DFT results

Formula & Case & Theory & Closest silicon–antimony distance, charge state -2 [angstrom] & Silicon displacement from the lattice site in the -2 charge state [angstrom] \\
\hline
orthorhombic diantimony triselenide & Si$_{Se}$, at the 4c position, 3 × Sb at ⟨d⟩ = 2.87 Å & DD-RSH-CAM & 2.66 & 0.22 \\